{"formula": "NaBaGaF6", "sg": "P312", "xc": "evGW0@r2SCAN", "computed widest gap near the Fermi level [eV]": 10.72, "computed gap between filled and empty levels [eV]": 10.72}
{"formula": "(110)-oriented orthorhombic BaScAgS2Se surface", "sg": "Cmcm, no. 63", "case": "11.5 Å film", "xc": "MS-B86bl", "ionization energy [eV]": 4.42}
{"formula": "NbB2", "sg": "P-3m1", "case": "Pb substituting for Nb, 1 in 18", "xc": "r²SCAN", "density of states within about 0.4 eV of the Fermi level [states/eV per atom]": 0.332}
{"formula": "orthorhombic Ca3MgIn", "sg": "Cmcm, no. 63", "xc": "GGA-PBEsol", "elastic Debye temperature [K]": 269.3}
{"formula": "Sb4S2SeTe3", "sg": "Cm", "case": "sheet, 1 layer", "xc": "rVV10", "computed band gap [eV]": 0.82}
{"formula": "tetragonal NaLi2AgI4", "sg": "I-42m, no. 121", "xc": "PET-MAD-S 1.6+D3(BJ) (machine-learned potential)", "formation energy [eV per atom]": -1.29}
{"formula": "tetragonal La2HfRh4Ge3", "sg": "P-4m2, no. 115", "case": "neutral Hf_i center, 30-atom cell, from the pure elements", "xc": "r²SCAN", "formation energy [eV]": 3.26}
{"formula": "(110)-oriented tetragonal MgNb2Ir3 surface", "sg": "P4/mmm, no. 123", "case": "8.3 Å film", "xc": "DFT-LDA", "remark": "doubtful: it includes the strain energy of another functional's geometry", "surface energy [J/m²]": 2.87}
{"formula": "Mn2Fe2Co", "sg": "R3m", "case": "(11-20) surface, 6.1 Å film", "xc": "MEAM (force field)", "surface energy [J/m²]": 1.96}
{"formula": "triclinic Cd6S5Se", "sg": "P1, no. 1", "case": "As_S center (site 2 of 3), 1 in 15", "xc": "HSE", "computed widest gap near the Fermi level [eV]": 0.768, "computed gap between filled and empty levels [eV]": 0.756, "net spin moment of the cell [μB]": 1, "largest spin moment on one atom [μB]": 0.395}
{"formula": "rhombohedral ZnSb2Te", "sg": "R3m, no. 160", "case": "neutral H_i center, 28-atom cell, from the pure elements", "xc": "r2SCAN+D3(BJ)", "formation energy [eV]": 1.29}
{"formula": "monoclinic IrGe2", "sg": "C2/m, no. 12", "case": "neutral V_Ge center (site 2 of 3), 36-atom cell", "xc": "HSE", "remark": "doubtful", "density of states within about 0.4 eV of the Fermi level [states/eV per atom]": 0.301}
{"formula": "(11-20)-oriented rhombohedral CsBr3 surface", "sg": "R-3m, no. 166", "case": "16.0 Å film", "xc": "HSE", "mean distance to the nearest neighbour [Å]": 2.839, "distance between the film's outermost nuclei [Å]": 13.59, "shortest distance between two atoms [Å]": 2.540}
{"formula": "monoclinic AgBO2", "sg": "C2/c, no. 15", "xc": "GW (G₀W₀@r2SCAN)", "computed smallest direct gap [eV]": 3.606}
{"formula": "triclinic Si2GeSn", "sg": "P1, no. 1", "case": "Sb_Sn center (next to 4 Si), 1 in 8", "xc": "DFT-LDA", "remark": "doubtful: it includes the strain energy of another functional's geometry", "substitution energy [eV]": 0.22}
{"formula": "monoclinic Ca2Pd6Sb", "sg": "C2/m, no. 12", "xc": "GGA-PBEsol", "volume [Å³ per atom]": 18.6}
{"formula": "rhombohedral Cd6S4SeTe", "sg": "R3, no. 146", "case": "neutral V_Cd center (next to 4 S), 24-atom cell", "xc": "r²SCAN", "mean outward shift of the defect site's first shell of neighbours [Å]": 0.031, "largest shift of a host atom [Å]": 0.112}
{"formula": "L12 ScIr3", "sg": "Pm-3m", "xc": "r²SCAN", "density of states within about 0.4 eV of the Fermi level [states/eV per atom]": 0.874}
{"formula": "(11-20)-oriented trigonal Co2Ag3Cu surface", "sg": "P3m1, no. 156", "case": "8.1 Å film", "xc": "r²SCAN", "computed band gap [eV]": 0.00}
{"formula": "PtNiF2", "sg": "R-3m", "case": "neutral F interstitial, 36-atom cell, from the pure elements", "xc": "r²SCAN", "remark": "doubtful", "formation energy [eV]": -1.89}
{"formula": "monoclinic Sr5N2Se2", "sg": "C2/m, no. 12", "xc": "GGA-PBEsol", "transverse speed of sound in a polycrystal [km/s]": 2.255, "elastic Debye temperature [K]": 254.3}
{"formula": "InGaSb2", "sg": "R3m", "xc": "BEEF-vdW", "density of states within about 0.4 eV of the Fermi level [states/eV per atom]": 0.063}
{"formula": "trigonal GdCdGa", "sg": "P31m, no. 157", "case": "Al_Ga center (next to 6 Cd and 3 Gd), 1 in 9", "xc": "GGA-PBEsol", "lattice constant a [Å]": 7.201, "lattice constant c [Å]": 4.369, "mean distance from the doped site to its 9 nearest neighbours [Å]": 2.903, "change in volume per atom [%]": 0.269}
{"formula": "orthorhombic BaSe3", "sg": "Cmcm, no. 63", "case": "P_Se center (5-fold site), 1 in 24", "xc": "HSE", "remark": "doubtful: it includes the strain energy of another functional's geometry", "substitution energy [eV]": 1.74}
{"formula": "(101)-oriented tetragonal K2SCl4Br2 surface", "sg": "I4/m, no. 87", "case": "5.7 Å film", "xc": "HSE", "electron affinity [eV]": 3.88}
{"formula": "tetragonal Hf5TiRh4", "sg": "P4/mmm, no. 123", "xc": "r2SCAN+SOC", "density of states within about 0.2 eV of the Fermi level [states/eV per atom]": 0.782}
{"formula": "rhombohedral La8SnSb3Te4", "sg": "R-3m, no. 166", "case": "neutral V_La center (next to 3 Sb and 3 Te), 32-atom cell", "xc": "r2SCAN+D3(BJ)-ATM", "density of states within about 0.4 eV of the Fermi level [states/eV per atom]": 0.282}
{"formula": "tetragonal BiSO", "sg": "I4/mmm, no. 139", "xc": "GGA-PBEsol", "elastic constant C33 [GPa]": 116.0, "elastic constant C44 [GPa]": 4.75, "Poisson's ratio (Hill average)": 0.379}
{"formula": "delafossite CuGaO2", "sg": "R-3m", "case": "V substituting for Ga, 25% V", "xc": "GGA-PBEsol", "reflectance at 589 nm [%]": 22.15, "refractive index at 589 nm": 2.713, "extinction coefficient at 589 nm": 0.391, "refractive index at 193 nm": 1.781, "extinction coefficient at 193 nm": 1.104}
{"formula": "Ti2ZnN", "sg": "Cmcm", "case": "(001) surface, 6.2 Å film", "xc": "MS-B86bl", "remark": "doubtful: it includes the strain energy of another functional's geometry", "surface energy [J/m²]": 1.70}
{"formula": "HfVO4", "sg": "P21/c", "case": "(001) surface, 9.7 Å film", "xc": "GGA-PBEsol", "magnetic moment [μB per atom]": 0.17}
{"formula": "hexagonal Ti5Si3", "sg": "P6_3/mcm, no. 193", "case": "Li_Ti center (15-fold site), 1 in 20", "xc": "GGA-PBEsol", "density of states within about 0.4 eV of the Fermi level [states/eV per atom]": 0.681}